Simulation summary

uncovered (0001) face of ruthenium, band of the antisymmetric Si-C stretch of CH3 bonded to Ru and Si (one mode per cell) at the reacting site after the step SiHMe3 → SiMe3* + H*, simulation cell of 1.0 nm² / DFT (PBEsol) (remark: not checked against measurements; the product may have lower forms) / out-of-plane IR intensity per cell: 0.0 km/mol
a-SiO₂ surface at a coverage of 4.1 OH/nm², band of the antisymmetric C-H stretch of CH3 bonded to C (2 modes per cell) at the reacting site after the step O-H* + O-Si(nPr)Cl2* → (O)2Si(nPr)Cl* + HCl (earlier: Si(nPr)Cl3 binds at O-H and loses Cl as HCl), simulation cell of 1.5 nm² / r2SCAN+rVV10 (remark: not checked against measurements; one small patch, and a learned potential made the glass; the product may have lower forms) / out-of-plane IR intensity per cell: 4.0 km/mol
hydroxylated α-Al₂O₃(11̄02) slab bearing 4.1 terminal and 4.1 bridged OH per square nanometer of surface, band of the bend of OH bonded to Al (the higher in wavenumber of 2 such; one mode per cell) at the reacting site after the step O-H* + HfCl4 → O-HfCl3* + HCl, simulation cell of 1.2 nm² / r2SCAN+rVV10 (remark: not checked against measurements; the product may have lower forms; less sure, as it couples to atoms that were held) / out-of-plane IR intensity per cell: 7.8 km/mol
bare surface of amorphous InGaZnO₄, band of the Al-O stretch of O bonded to Al, Ga and Zn (mixed with the Ga-O stretch of O bonded to Al, Ga and Zn; skeletal bend at Zn bonded to five O; one mode per cell) at the reacting site before the step AlMe2* → AlMe* + Me* (earlier: AlMe3 monomer dissociates at its bond to Me), simulation cell of 1.2 nm² / r2SCAN+rVV10 (remark: not checked against measurements; one small patch, and a learned potential made the glass) / out-of-plane IR intensity per cell: 42 km/mol
β-Si₃N₄(0001) functionalized with NH₂ at 6.0/nm² and NH at 6.0/nm², band of the wag of NH2 bonded to Hf and Si (the 3rd highest in wavenumber of 3 such; one mode per cell) at the reacting site after the step N-HfCl3* + N2H4 → N-HfCl2(NHNH2)* + HCl (earlier: HfCl4 binds at N-H and loses Cl as HCl), simulation cell of 1.5 nm² / r2SCAN+rVV10 (remark: not checked against measurements; the product may have lower forms; less sure, as it couples to atoms that were held) / out-of-plane IR intensity per cell: 4.5 km/mol
Si(100)-(2×1), with one OH and one H on each dimer, and every OH on the same side of the row, band of the antisymmetric Hf-O stretch of O bonded to Hf and Si (mixed with the Si-O stretch of O bonded to Hf and Si; one mode per cell) at the reacting site after the step O-H* + O-HfCl3* → (O)2HfCl2* + HCl (earlier: HfCl4 binds at O-H and loses Cl as HCl), 1.2 nm² cell / DFT (PBEsol) (remark: not checked against measurements; the product may have lower forms) / out-of-plane IR intensity per cell: 0.1 km/mol
aminated monoclinic HfO2(001), with 3.8 bridging NH2 and 3.8 bridging OH per nm², band of the twist of NH2 bonded to two Hf (mixed with the wag of NH2 bonded to two Hf; 3 modes per cell) at the reacting site before the step N-H* + HfCl4 → N-HfCl3* + HCl, 1.1 nm² cell / DFT (PBEsol) (remark: not checked against measurements; rough, from few k-points) / IR band intensity per simulation cell (sum over both field directions parallel to the surface): 120 km/mol
bare Mo(110), band of the rock of CH3 bonded to N (the 3rd highest in wavenumber of 4 such; one mode per cell) at the reacting site after the step SiMe3(NMe2) → SiMe3* + NMe2*, 1.1 nm² cell / DFT (PBEsol) (remark: not checked against measurements; the product may have lower forms) / out-of-plane IR intensity per cell: 0.0 km/mol
clean p(2×2)-reconstructed Ge(100) surface with asymmetric dimers, band of the C-H stretch of CH2 bonded to C and N (the higher in wavenumber of 2 such; one mode per cell) at the reacting site after the step Hf(NEtMe)4 → Hf(NEtMe)3* + NEtMe*, simulation cell of 1.3 nm² / r2SCAN+rVV10 (remark: not checked against measurements; the product may have lower forms) / out-of-plane IR intensity per cell: 1.4 km/mol